Computed values

Within r2SCAN, Ti2WCu (space group Fm-3m) is found to have an intraband plasma frequency of 4.54 eV, a Fermi-surface rms average of vF of 4.01 ×10⁵ m/s and a ρ0 × λ of 9.64 ×10⁻¹⁶ Ω m².

Within HSE06, C12H12Cl4N2O2Pu (space group P-1, No. 2) is found to have a calculated energy gap of 2.56 eV.

Within r2SCAN, Sr2RuTaO6 (space group C2/m, No. 12) is found to have an intraband plasma frequency of 1.71 eV, a Fermi-surface rms average of vF of 2.29 ×10⁵ m/s, a ρ0 × λ of 41.1 ×10⁻¹⁶ Ω m², a minimum plasma energy ħω_p of 1.59 eV, a plasma frequency along the direction where it is highest of 1.82 eV and a best-axis ρλ of 35.9 ×10⁻¹⁶ Ω m².

Within r2SCAN, ScHf2ZrAs4 (space group P2/m) is found to have a volume per atom of 20.0 A^3/atom.